Simulation summary

Hf2ZrS5Te (P1)
functional: r²SCAN+rVV10
remark: doubtful: it includes the strain energy of another functional's geometry
E_mix (ref. Hf3S5Te and Zr3S5Te, both R3): 0.369 meV/atom